Simulation summary

Compound	Symmetry	Case	Theory	Remark	Surface formation energy [J m-2]
TiNb₂C₃ (101̄2) surface	P3̄m1	-	r²SCAN	-	1.6
AgZn₃AuO₅ (101̄) surface	Cm	-	r²SCAN	may be polar	1.0
AlSiCN (0001) surface	P3m1	-	r²SCAN	may be polar	3.6
Pt2IrTe4	R-3m	(0001) surface	r²SCAN+rVV10	-	0.4